First-principles data

compound; system; method; remark; Mg 2p3/2 XPS binding energy referred to the vacuum level of the surface before adsorption and calibrated to a single measured peak [eV]
bare MgO(100); "surface Mg atom (bonded to 5 O, and to O of the adsorbate; 0.1 Å above the adsorbate-free surface's top heavy atom; one of 2 alike) beside intact adsorbed MoO2Cl2, coverage 0.71 per nm²"; HSE06 ΔSCF on r2SCAN+rVV10 geometries; "its lab check passed, but had no case like this; its calibration, in a metal, may not carry over; a bond of the surface opens"; 53.90